We ran r²SCAN on D023 Pd3In and found that its heat of formation is -0.50 eV/atom.

When monoclinic perovskite BiScO3 is calculated with r2SCANh, the heat of formation is -2.54 eV/atom.

When V5GaC2 (Immm) is calculated with r²SCAN, the heat of formation is -0.48 eV/atom.

We ran r2SCANh on SrNb6O16 (Amm2) and found that its heat of formation is -2.98 eV/atom.

When AcOF (F-43m) is calculated with r²SCAN, the heat of formation is -4.09 eV/atom.

We ran r²SCAN on Mg7In5 (C2/m) and found that its heat of formation is -0.09 eV/atom.

We ran r2SCAN+rVV10 on Au3AsSe4 (Pmn21) and found that its heat of formation is 0.04 eV/atom.

When Ti8O13 (R-3) is calculated with r2SCAN+U+rVV10, the heat of formation is -3.17 eV/atom.

We ran HSE06 on Ca3Bi2Te6 (R-3m) and found that its heat of formation is -1.11 eV/atom.

We ran r2SCAN+rVV10 on La5P4Te (Immm) and found that its heat of formation is -1.85 eV/atom.

When Sr2NiWO6 (I4/m) is calculated with r²SCAN, the heat of formation is -2.64 eV/atom.

When Y3IrO7 (Cmcm) is calculated with r²SCAN, the heat of formation is -2.94 eV/atom.